formula & symmetry & theory & reflectivity at 450 nm [%] & reflectivity at 550 nm [%] & reflectivity at 633 nm [%] & reflectivity at 650 nm [%] \\
\hline
ZrNbSi & Pnma & r2SCAN & 48 & 52 & 53 & 53 \\
Er$_{3}$NiAl$_{3}$Ge$_{2}$ & P$\bar{6}$2m & r2SCAN & 52 & 48 & 51 & 52 \\